Calculated properties

## a-InGaZnO4 (low density, 5.24 g/cc), O atom (bonded to 1 In and 3 Zn; 2.81 Å from the defect) at an O vacancy holding one H (charge -1; as H on metal; the missing O was bonded to 2 Ga and 1 Zn; nearest metals Ga at 1.4 Å, Ga at 1.4 Å, Zn at 1.9 Å, Ga at 3.8 Å and In at 3.8 Å)
r2SCAN meta-GGA results
remark: such values missed their lab check; a learned potential made the glass; metals trap two of the electrons, and in HSE06 such forms are almost never as stable as charge +1
quadrupole coupling C_Q of ¹⁷O: 1.02 MHz
field-gradient asymmetry η: 0.84

## In-Ga-Zn oxide (amorphous, 2:1:1 metal atomic ratio), O atom (bonded to 3 In and 1 Zn; 3.39 Å from the defect) at interstitial H (charge -1; as a hydroxyl; nearest metals In at 2.7 Å, In at 2.8 Å, In at 2.9 Å, Ga at 2.9 Å and Ga at 2.9 Å)
HSE06 on r²SCAN geometries results
remark: such values missed their lab check; a learned potential made the glass; metals trap two of the electrons, and in HSE06 such forms are almost never as stable as charge +1; includes a lasting rearrangement of the glass
quadrupole coupling C_Q of ¹⁷O: 3.06 MHz